Computed values

isolated Al_ad on H:Si(100)-(2×1) (one Si–H bond per dimer atom) by PBEsol (remark: the same calculation in r2SCAN+rVV10 missed its lab check on barriers) => lowest hopping diffusion barrier 0.099 eV, E_a for hopping along the second-fastest diffusion direction 0.524 eV
TiN in Fm-3m, cleavage on the (311) plane, separated into stepped faces in a 5.18 Å by 5.98 Å, 107° simulation cell by r²SCAN (remark: not checked against measurements; r2SCAN probably overstates the clean faces' magnetism) => relaxed cleavage energy (sum over both faces, most stable structure found in r2SCAN) 4.91 J/m²
gaseous RuOF4⁻, doublet, anion of: tetrafluorooxoruthenium by B2GP-PLYP-D3(BJ)//ωB97X-D3(BJ) (remark: a ground state's spin is unsure) => electronic spin-state splitting E_quartet − E_doublet 0.10 eV
reaction Mo(CH3C(CH2)(CH3)N)((CH3)3CN)(N(CH3)2)2* → Mo((CH3)3CN)(N(CH3)2)2* + CH3C(CH2)(CH3)N* on Si-terminated hexagonal MoSi2(10-11) by optB88-vdW//rev-vdW-DF2 (remark: the same calculation in rev-vdW-DF2 missed its lab check; the saddle has no imaginary mode on a rigid slab; the barrier may be too low, as DFT didn't follow the whole path) => forward barrier E_a,fwd, referenced to the adsorbed reactant 0.85 eV
cluster of 3 Au atoms on Cu(111), putative global minimum, unreacted with the surface by PBEsol (remark: the same calculation in r2SCAN+rVV10 missed its lab check) => energy gain per atom on clustering of isolated adatoms (positive if clustering is favorable) 0.16 eV, binding energy of one atom to the rest of the adsorbed cluster, relative to an isolated adatom (positive if bound) 0.36 eV, E/atom above the bulk metal 0.25 eV, E_b = (E_slab + n E_atom − E_cluster/slab)/n 3.48 eV
the Σ59 (553)[1-10] symmetric tilt grain boundary in bcc W by r²SCAN (remark: this method missed its lab check) => interfacial energy of the grain boundary 2.872 J/m², excess volume per unit area 0.29 angstrom
pristine TiN(100) against an amorphous SiO2 surface carrying 4.1 OH groups per nm², initial uptake of trimethylindium after the inhibitor (dimethylamino)trimethylsilane (100 Pa; a full layer wherever it stays), precursor pressure of 10 Pa by transition-state theory on optB88-vdW//r2SCAN+rVV10 (no better than guessing on published processes) (remark: r2SCAN+rVV10 missed its lab check on sticking probabilities; first steps on ideal surfaces, not a film's selectivity; one patch of a glass that a learned potential made; the limits are for a further step that takes 1 s or no time; the slab has a lower form; this approach missed its lab check on selectivity; uptake on SiO2 may be too high) => lower limit of log10(uptake rate on TiN(100) / uptake rate on SiO2) at 150 °C 8.2, lower limit of log10(uptake rate on TiN(100) / uptake rate on SiO2) at 250 °C 4.4, upper end of the estimated range of log10 of the TiN(100)-to-SiO2 uptake rate ratio at 150 °C 14.7, upper end of the estimated range of log10 of the TiN(100)-to-SiO2 uptake rate ratio at 250 °C 13.1
surface dissociation step CH3NCH* + * → CH3NC* + H* on Al/Rh-terminated RhAl(110) by harmonic transition-state theory on rev-vdW-DF2 (remark: this method missed its lab check on barriers; a much lower path may exist) => log10 of the forward rate constant in s⁻¹ at 200 °C 3.8, log10 of the forward rate constant in s⁻¹ at 300 °C 5.7, log10 of the forward rate constant in s⁻¹ at 400 °C 7.0, lg(k_rev/s⁻¹) at 300 °C, site-normalised, unit coverages 2.5
O on Se's site beside O on Se's site across the layer in free-standing monolayer 2H-WSe2 by rev-vdW-DF2 (remark: not checked against measurements) => binding energy E_b for neutral pair from neutral constituents (> 0 is attractive) 0.18 eV
gas-phase reaction B(NEt2)3 → B(NHEt)(NEt2)2 + C2H4 by ωB97M(2)//PBE0-D3(BJ) (remark: not checked against measurements) => enthalpy of activation at 298 K (one step) 294.6 kJ/mol
hydrogenated a-SiC containing 42 atom % H (Si40C44H60 supercell), reaction Si-CH3 + NH3 → Si-NH2 + CH4 of one molecule with one Si-CH3 bond, at one 1.87 Å bond picked for a low transition state, with the attacked Si bonded to 1 H and 3 C, and the leaving C to 3 H and 1 Si at angles of 107°, 112° and 114° to the bond by r2SCAN on r2SCAN+rVV10 geometries (remark: the same calculation in r2SCAN+rVV10 missed its lab check on reaction energies; the glass is a bond-switching model) => overall reaction energy from the separated molecule and glass to the reacted glass and gaseous by-product (negative if exothermic) -0.68 eV
charge-compensated Be-doped tetragonal HfO2 (P42/nmc) with Be on 3.12% of cation sites and vacancies on 1.56% of O sites, zero pressure, one Hf31BeO63 SQS by r²SCAN (remark: the same calculation in r2SCAN+rVV10 missed its lab check; the tetragonal cell is distorted, and is tetragonal only on average; the cell is held, and may deform if free) => mean static dielectric constant at fixed strain 36.5, minimum principal static dielectric constant (clamped, constant strain) 19.2, intermediate principal component of the static permittivity tensor (clamped) 39.5, highest principal static k value at fixed strain 50.7
aqueous half-reaction [Pd(OH)4(H2O)2] + 2 H⁺ + 2 e⁻ ⇌ [Pd(OH)2(H2O)2] + 2 H2O by PBE0-D3(BJ)/SMD//B3LYP-D4 with no outer waters (remark: the same calculation in ωB97M-V/SMD missed its lab check; the method's mean absolute error on like measurements is 0.38 V) => standard electrode potential relative to the standard hydrogen electrode (SHE) 1.55 V
vapor-phase Os(OH)4 splitting into neutral Os(OH)3 and OH fragments by r2SCAN-D4//ωB97X-D3(BJ) (remark: not checked against measurements; a ground state's spin is unsure) => bond dissociation energy (BDE) at 0 K 3.30 eV
aminated m-HfO2(001) with 3.8 bridging NH2/nm² and 3.8 bridging OH/nm², surface N atom (bonded to H and 2 Hf, and to Si of the adsorbate; level with the adsorbate-free surface's top heavy atom) beside the adsorbed product of the step N-H* + SiMe3(NMe2) → N-SiMe3* + HNMe2, at a coverage of 0.95/nm² by r2SCAN on r2SCAN+rVV10 geometries (remark: the surface is metastable, as it has a lower form; the product may have lower forms) => net Bader charge of the nitrogen atom in the ground state -1.76 e, Bader charge of N with the core hole (hole charge included) -1.47 e
gallium zinc oxide (amorphous, 5 Ga per 1 Zn), O atom (bonded to 3 Ga; 3.93 Å from the defect) at an O vacancy (charge 0; the missing O was bonded to 3 Ga; nearest metals Ga at 1.5 Å, Ga at 1.6 Å, Ga at 2.2 Å, Ga at 3.4 Å and Ga at 3.7 Å) by r²SCAN (remark: such values missed their lab check; a learned potential made the glass) => C_Q(¹⁷O) 4.71 MHz, asymmetry η_Q of the quadrupole coupling tensor 0.29